PBEsol run on manganese chromium selenide (Mn4CrSe8) (space group No. 166) finished: a-axis lattice constant = 7.036 angstrom, length of lattice vector c = 17.97 angstrom
PBEsol run on InGaP2 (space group Cm), (010) surface, 4.0 Å film finished: surface energy σ = 0.61 J/m²